LaIrGe (lanthanum iridium germanide) in I4_1md, -1.6% strain applied along the [001] axis; r²SCAN; density of states within about 0.2 eV of the Fermi level 0.418 states/eV per atom; energy relative to the unstrained cell 2.185 meV/atom; uniaxial stress, positive in tension -2.041 GPa
Ti2NbN3 (titanium niobium nitride) in I4/mmm, +2.4% (001) biaxial strain; PBEsol; density of states within about 0.2 eV of the Fermi level 0.450 states/eV per atom; energy relative to the unstrained cell 23.63 meV/atom; mean in-plane stress, positive in tension 15.35 GPa